Compound, Space group, System, Method, Remark, Work function [eV]
Zr2Pd2Au, Cmcm, "(001) surface, 7.3 Å film", HSE06, -, 3.91
Bi2In8Au, -, "film, in (100) orientation,, about 8 Å thick (on the ordered crystal's own axes)", r²SCAN, -, 3.69
PdNb2S6, C2/m, "sheet, 2 layers", optB88-vdW, -, 5.90
Rh2W (001) surface, "I41/amd, No. 141", 22.9 Å film, LDA, -, 5.26
AlZn2Rh3 (010) surface, "Cmmm, No. 65", 6.3 Å film, PBEsol, -, 4.93
BiAu (001) surface, "Fddd, No. 70", 11.6 Å film, r2SCAN+SOC, -, 4.52
Mo2Nb (110) surface, "I4/mmm, No. 139", 6.7 Å film, HISS, -, 4.74
Ta3W2Mo2, P-1, "(010) surface, 6.0 Å film", PBEsol, doubtful: a label or description may not fit the structure that was computed, 4.46
SnNiLa3 (10-10) surface, "P63/mmc, No. 194", 6.4 Å film, PBEsol, -, 3.14
Fe5C2 (001) surface, "C2/c, No. 15", 12.2 Å film, PBEsol, -, 4.60
AlGa2Y6 (10-10) surface, "P-62m, No. 189", 13.5 Å film, r²SCAN, -, 2.79
SnPd2Ti, -, "film, in (110) orientation,, about 9 Å thick, with Pt for the outermost Pd", r²SCAN, -, 4.43
Heusler AlNi2V (110) surface, -, 6.1 Å film, mBEEF, -, 4.66
IrRuSc2, -, "film, in (110) orientation,, about 9 Å thick, with Ag for the outermost Ir", HSE06, -, 4.19
Sc4FeCo3, I4/mmm, "(100) surface, 4.3 Å film", r2SCAN+rVV10, -, 3.48
Sc3As2, Pnma, "(010) surface, 3.9 Å film", r2SCAN+D3(BJ), -, 3.42
HfTi4C5, I4/mmm, "(110) surface, 8.7 Å film", PBEsol, -, 4.36
AuRh2Hf2 (101) surface, "P4/mbm, No. 127", 10.3 Å film, HSE06, -, 3.66
CoNbTe2, "P3m1, No. 156", "isolated sheet, 2 layers", r2SCAN+D3(BJ), doubtful, 4.86
La2Rh, -, "(11-20) film, about 8 Å thick", HSE06, -, 2.91
Zr2HfC3, -, "film, in (10-10) orientation,, about 11 Å thick ({211} on the underlying cubic axes), with Ge for the outermost C", HSE06, -, 4.78
MoNb2HfC4 (010) surface, "C2/m, No. 12", 6.3 Å film, BEEF-vdW, -, 4.15
NiCo2Fe (11-20) surface, "R3m, No. 160", 7.4 Å film, BLYP, -, 3.56
Sn2NiAuBa, -, "film, in (100) orientation,, about 9 Å thick (on the ordered crystal's own axes), with Si for the outermost Sn", PBEsol, -, 3.70
Zn3RhCa2 (10-10) surface, "P63/mmc, No. 194", 4.6 Å film, HSE06, -, 2.47
Ti8C3N2 (110) surface, "C2/m, No. 12", 15.4 Å film, LDA, -, 3.20
BaZrP2, R-3m, "(11-20) surface, 9.8 Å film", TM, -, 3.33
CoGe2 (100) surface, "C2/m, No. 12", 14.4 Å film, HISS, -, 4.71
ordered Hf0.5Zr1.5S3 (010) surface, "C2/m, No. 12", 16.0 Å film, HSE06, -, 4.01
BaRuP, P4/nmm, "(101) surface, 14.9 Å film", HSE06, -, 3.20
Co2Sb3 (10-11) surface, "R-3c, No. 167", 10.5 Å film, HISS, -, 4.74
V4SbSe8 (001) surface, "F-43m, No. 216", 5.1 Å film, r²SCAN, -, 5.29